DFT results

formula & space group & case & functional & result \\
\hline
(10-13)-oriented hexagonal B$_{3}$BiC$_{3}$PdSc$_{2}$ surface & P-6 & - & DFT (r2SCAN) & surface energy 1.67 J/m2 \\
tetragonal O$_{4}$Sn$_{2}$Ti & P4$_{2}$/mbc & - & DFT (r2SCAN) & magnetic moment 0.00 μB/atom \\
LiMgAuAl2O5 & P21/m & - & r2SCAN+rVV10 & formation energy -2.61 eV/atom \\
Li2SnS3 & C2/m & - & r2SCAN+rVV10 & magnetic moment 0.00 μB/atom \\
monoclinic HfO$_{3}$SZr & P2$_{1}$/c & temperature: 300 & Boltzmann equation in r2SCAN & mean lattice thermal conductivity in r2SCAN at 300 K 4.95 W/(m K); lattice thermal conductivity in its worst direction at 300 K by the Boltzmann equation in r2SCAN 3.06 W/(m K); ratio of the best direction's lattice thermal conductivity to the worst's at 300 K by the Boltzmann equation in r2SCAN 2.01; mean width of the phonons, as a share of their frequency, in r2SCAN at 300 K 2.0 %; share of the lattice thermal conductivity that is tunnelling between modes at 300 K by the Boltzmann equation in r2SCAN 11.09 % \\
tetragonal Cd$_{6}$I$_{3}$InSb$_{4}$ & I-4m2 & - & r2SCAN+rVV10 & shear modulus 11 GPa; Young's modulus 30 GPa \\
rhombohedral BiI$_{2}$Pm$_{2}$ & R-3m & - & phonons alone in r2SCAN, at 300 K & mean free path of electrons at 300 K in r2SCAN 7.3 nm \\
KNb2O4F2 & P3221 & start: r²SCAN & G0W0@r2SCAN & quasiparticle weight Z at the Fermi level by G0W0 from r2SCAN 0.59; narrowing of the bands at the Fermi level by G0W0 from r2SCAN 6 %; occupied bandwidth by G0W0 from r2SCAN 0.57 eV \\